Simulation summary

Formula; Case; Theory; Remark; Result
interstitial H near the interface of Al2O3 on cation-terminated In0.5Ga0.5As(001); 4.3 Å into the In0.5Ga0.5As from interface 1, the upper cation-terminated (001) face of In0.5Ga0.5As against Al2O3, bonded to 1 As at charge +1, bonded to 1 Ga at charge -1; HISS; "one site in one model; one charge is only metastable; its depth differs with its charge; the same calculation in HSE06 missed its lab check"; "trap energy ET − EV for the +1/0 transition, with respect to the In₀.₅Ga₀.₅As valence band 1.26 eV; trap energy ET − EV for the +1/-1 transition, with respect to the In₀.₅Ga₀.₅As valence band 0.92 eV"
V_P + H near the interface of In₀.₅Ga₀.₅As strained to the in-plane lattice of InP(001); 2.3 Å from interface 1 on the InP side; HISS; "one site in one model; the same calculation in HSE06 missed its lab check"; trap energy ET − EV for the +2/0 transition, with respect to the In₀.₅Ga₀.₅As valence band 0.47 eV